{"compound": "RuRh₂Ga₃", "space_group": "P3̄m1", "system": "Au_{Ru}, Au doping level: 16.7%", "method": "mTASK", "electronic density of states near the Fermi level (within about 0.4 eV) [states/eV per atom]": 0.206}
{"compound": "Pt₂Sn₃", "space_group": "P6₃/mmc", "system": "Sc_{Pt}, Sc doping level: 8.33%", "method": "r2SCAN+SOC", "electronic density of states near the Fermi level (within about 0.4 eV) [states/eV per atom]": 0.349}
{"compound": "TaW₃S₅Se₃", "space_group": "Pm", "system": "neutral v_{W} (next to 2 S and 4 Se), supercell of 24 atoms", "method": "HSE06+D3(BJ)", "remark": "doubtful: the average over energy may be far from the value at the Fermi level itself, and can even change the other way", "electronic density of states near the Fermi level (within about 0.4 eV) [states/eV per atom]": 0.036}
{"compound": "IrZnGa₄", "space_group": "I4/mcm", "system": "neutral v_{Zn}, supercell of 24 atoms", "method": "HSEsol+SOC", "electronic density of states near the Fermi level (within about 0.4 eV) [states/eV per atom]": 0.331}
{"compound": "NbSiSe", "space_group": "P4/nmm", "method": "rVV10", "electronic density of states near the Fermi level (within about 0.4 eV) [states/eV per atom]": 0.445}
{"compound": "CoPt₉Sn₂", "space_group": "P4/mmm", "method": "r2SCAN", "remark": "not the ground state", "electronic density of states near the Fermi level (within about 0.4 eV) [states/eV per atom]": 0.632, "spin polarization near the Fermi level [%]": -23.21, "maximum site-projected spin moment [μB]": 2.398}
{"compound": "Sr2Ag4BiSb3", "space_group": "P-4m2", "system": "Pb substituting for Sb (4-fold site), 1 in 12", "method": "BEEF-vdW", "electronic density of states near the Fermi level (within about 0.4 eV) [states/eV per atom]": 0.256}
{"compound": "HfWZn₄", "space_group": "F4̄3m", "system": "neutral Hf_{Zn}, supercell of 24 atoms", "method": "MS0", "electronic density of states near the Fermi level (within about 0.4 eV) [states/eV per atom]": 0.574}
{"compound": "SnPt₃SSe₇", "space_group": "P3m1", "system": "neutral v_{Se} (site 5 of 7), supercell of 48 atoms", "method": "HSE06+D3(BJ)", "electronic density of states near the Fermi level (within about 0.4 eV) [states/eV per atom]": 0.138}
{"compound": "Nb₃Cu₂", "space_group": "I4/mmm", "method": "rMS-RPBEl", "electronic density of states near the Fermi level (within about 0.4 eV) [states/eV per atom]": 0.615}
{"compound": "Y₅NiPb₃", "space_group": "P6₃/mcm", "system": "neutral Y_{Pb}, supercell of 36 atoms", "method": "HSE12s", "electronic density of states near the Fermi level (within about 0.4 eV) [states/eV per atom]": 0.611}
{"compound": "Pt5Se8Te2", "space_group": "P3m1", "method": "r2SCAN+D3(BJ)", "electronic density of states near the Fermi level (within about 0.4 eV) [states/eV per atom]": 0.303}